| formula | system | functional | remark | result |
|---|---|---|---|---|
| amorphous HfO2 with 6.7 OH per nm² | reaction [C5H9O2]* + HfCl4 → Cl* + [C5H9O2]HfCl3* at a full inhibitor layer of pivalic acid (bound by tBuCOOH + OH* → C5H9O2* + H2O; 3.3 per nm²), 1.19 nm² cell | r2SCAN+rVV10 | not checked against measurements; one patch of a glass that a learned potential made | E(adsorbed products) − E(separated reactants) -1.53 eV |
| clean TiN(100) | reaction Mo(cht)(CO)3 → C10H7MoO3* + H* (by C-H scission, on the surface's metal atoms; Mo(cht)(CO)3 = tricarbonyl(cycloheptatriene)molybdenum) at a full inhibitor layer of pyridine (bound by pyridine → C5H4N* + ½ H2; 4.5 per nm²), less one molecule per cell,, cell footprint 1.78 nm² | r2SCAN+rVV10 | not checked against measurements; a product has no bond to the surface, and might desorb | E(adsorbed products) − E(separated reactants) 0.39 eV |
| bare W(110) | reaction Mo(cht)(CO)3 → Mo(cht)(CO)2* + CO* (Mo(cht)(CO)3 = tricarbonyl(cycloheptatriene)molybdenum) at a full inhibitor layer of butanal (bound by butanal → C4H7O* + ½ H2; 4.0 per nm²), less one molecule per cell,, 1.48 nm² cell | optB88-vdW//r2SCAN+rVV10 | not checked against measurements; a spectator ligand has slipped on or left its metal; the inhibitors move aside, over an unknown barrier | E(adsorbed products) − E(separated reactants) -2.54 eV |
| Mo native oxide, modeled as a-MoO3 with 4.1 OH/nm² | reaction O-H* + Hf(NMe2)4 → O-Hf(NMe2)3* + HNMe2 (Hf(NMe2)4 = tetrakis(dimethylamido)hafnium) at a full inhibitor layer of pyridine (bound by pyridine → C5H4N* + H*; 2.0 per nm²), cell footprint 1.46 nm² | r2SCAN+rVV10 | not checked against measurements; its electronic state is in doubt; one patch of a glass that a learned potential made | overall reaction energy, separated reactants to separated products -1.67 eV |
| bare CoSi2(111), ending in a Si-Co-Si trilayer | reaction [C4H9S]* + Hf(NMe2)4 → NMe2* + [C4H9S]Hf(NMe2)3 (Hf(NMe2)4 = tetrakis(dimethylamido)hafnium) at a full inhibitor layer of butanethiol (bound by BuSH → C4H9S* + H*; 3.6 per nm²), 1.10 nm² cell | r2SCAN+rVV10 | not checked against measurements | overall reaction energy, separated reactants to separated products 0.64 eV |
| methylated amorphous SiO2 (a model of SiOCH), with 2.8 Si-CH3 and 1.4 OH per nm², carrying the product of O-H* + Mo(cht)(CO)3 → O-Mo(CO)3(cht·H)* | reaction Mo(CO)3(cht·H)* + H2 → MoH(CO)3* + cht·H2, cell footprint 1.45 nm² | optB88-vdW//r2SCAN+rVV10 | not checked against measurements; one patch of a glass that a learned potential made; the precursor's own reaction is doubtful; the slab may have a lower form | E(adsorbed products) − E(separated reactants) -0.22 eV; overall reaction energy, separated reactants to separated products 0.92 eV; annealed-surface reaction energy, separated reactants to separated products 0.72 eV; gaseous product desorption energy 1.15 eV |
| hydroxylated (0001) face of hexagonal wurtzite ZnO with OH in bridging positions at 5.6 groups per nm² | reaction HfCl4 → HfCl3* + Cl* at a full inhibitor layer of (dimethylamino)trimethylsilane (bound by SiMe3(NMe2) + H* → SiC3H9* + C2H7N; 2.8 per nm²), cell footprint 1.44 nm² | optB88-vdW//r2SCAN+rVV10 | not checked against measurements; a product has no bond to the surface, and might desorb; a surface atom is drawn up, over an unknown barrier; the polar slab has an unscreened field | E(adsorbed products) − E(separated reactants) -0.68 eV |
| Cu2O(100) with 5.6 bridging OH per nm² (a model of copper's native oxide), carrying the product of O-H* + CoCp2 → O-Co(C5H5)* + CpH | reaction Co(C5H5)* + H2 → CoH* + CpH, cell footprint 1.43 nm² | r2SCAN+rVV10 | not checked against measurements; the precursor's own reaction is doubtful | E(adsorbed products) − E(separated reactants) 0.16 eV |
| wurtzite CoO(0001) with 5.7 bridging OH per nm² (a model of cobalt's native oxide) | reaction C4H12NOSi* + H* → C4H13NOSi at a full inhibitor layer of bis(dimethylamino)dimethylsilane (bound by SiMe2(NMe2)2 + H* → SiC4H12N* + C2H7N; 2.8 per nm²), 1.40 nm² cell | r2SCAN+rVV10 | this method missed its lab check on layers' densities and losses | heat of reaction at the DFT energy level (ΔE), to adsorbed products 1.58 eV; reaction energy after desorption of the gaseous product 2.71 eV; gaseous product desorption energy 1.14 eV |
| amorphous Si3N4 surface with 4.3 NH2 nm⁻² and 4.3 NH nm⁻² | reaction N-H* + HfCl4 → N-HfCl3* + HCl at a full inhibitor layer of (3-aminopropyl)triethoxysilane (bound by APTES → SiC9H22NO3* + H*; 1.7 per nm²), cell footprint 1.16 nm² | HSE06-D3(BJ)//r2SCAN+rVV10 | not checked against measurements; its edge-sharing tetrahedra may be unusually reactive; one patch of a glass that a learned potential made; other bonds change too; the reference layer relaxed to a lower form; the slab has a lower form | E(adsorbed products) − E(separated reactants) -1.21 eV; overall reaction energy, separated reactants to separated products -0.36 eV |
| Si0.5Ge0.5(100)-(2×1), with one H on each dimer atom | reaction Ge-H* + HfCp(NMe2)3 → Ge-Hf(C5H5)(NMe2)2* + HNMe2 (HfCp(NMe2)3 = (cyclopentadienyl)tris(dimethylamido)hafnium), 1.22 nm² cell | rev-vdW-DF2//r2SCAN+rVV10 | not checked against measurements; one random arrangement of the alloy | E(adsorbed products) − E(separated reactants) -0.87 eV; overall reaction energy, separated reactants to separated products -0.46 eV; gaseous product desorption energy 0.41 eV |
| bare Mo(110) slab | reaction AlCl3 → AlCl2* + Cl* at a full inhibitor layer of (dimethylamino)trimethylsilane (bound by SiMe3(NMe2) → SiC5H14N* + ½ H2; 2.0 per nm²), cell footprint 1.54 nm² | rev-vdW-DF2//r2SCAN+rVV10 | not checked against measurements; other bonds change too; the inhibitors move aside, over an unknown barrier | E(adsorbed products) − E(separated reactants) -2.80 eV |